{"compound": "MgO", "space_group": "Fm3̄m, No. 225", "system": "Ga substitutional on Mg next to a Li substitutional on Mg, charge -1, spin 1/2, about C2v symmetry, nucleus: Mg with 6 O at 2.07 to 2.14 Å, 4.09 Å from the atom with the most spin, mean of 2 alike", "method": "DFT-HSE06", "remark": "this charge is never the stable one", "magnesium-25 quadrupole coupling constant eQV_zz/h [MHz]": -0.93, "spin-up minus spin-down electron count in the atom's Voronoi cell [electrons]": 0.009, "local s-channel spin population (PAW-sphere projection) [electrons]": 0.003, "integrated p spin density inside the atomic PAW sphere [electrons]": 0.001, "d-orbital spin population in the atom's PAW sphere [electrons]": 0.001}